According to optPBE-vdW, hexagonal Sc3RuCoAl3Ga in P-6, #174 has a volume of 16.9 Å³/atom.

According to PBEsol, orthorhombic Hf3Zr3In8 in Amm2, #38 has a volume of 22.9 Å³/atom.

At the PBEsol level, tetragonal ScW in P4/nmm, #129 shows a volume of 19.2 Å³/atom.

According to r2SCAN, monoclinic MgZnGeSiO6 in Cc, #9 has a volume of 11.0 Å³/atom.